First-principles data

Crystal & Case & Functional & Remark & Core-level Si 2p3/2 binding energy (from the vacuum level of the adsorbate-free surface, calibrated to one measured line) [eV] & Core-level Si 2p3/2 binding-energy shift (relative to the substrate's own line) [eV] & Initial-state part of the Si 2p3/2 shift (relative to the substrate's own line) [eV] & Final-state (screening) part of the Si 2p3/2 shift (relative to the substrate's own line) [eV] \\
\hline
Si(100)-(2×1):H,OH with one of each on every dimer and all OH along the same edge of the row & surface Si atom (bonded to H and 2 Si, and to C of the adsorbate; 1.4 Å below the adsorbate-free surface's top heavy atom) beside reacted MeCHO (inserted into a surface Si-Si bond), coverage 0.85 per nm² & r2SCAN ΔSCF on r2SCAN+rVV10 geometries & other products may be lower & 103.95 & 0.38 & -0.10 & 0.48 \\
amorphous SiO$_2$ bearing 4.1 OH groups per square nanometer & surface Si atom (bonded to 3 O, and to Si of the adsorbate; 3.3 Å below the adsorbate-free surface's top heavy atom) beside reacted SiCl2 (inserted into a surface Si-O bond), coverage 0.69 per nm² & r2SCAN ΔSCF on r2SCAN+rVV10 geometries & its lab check passed, but had no case like this; one small patch, and a learned potential made the glass; the surface is metastable, as it has a lower form; other products may be lower & 108.23 & -0.63 & -0.15 & -0.48 \\